First-principles data

With PBEsol, we obtain for Ta-site vanadium (site 5 of 7) in Ta₇WC₄ [Pm] (1 in 14) a density of states within about 0.4 eV of the Fermi level of 0.340 states/eV per atom.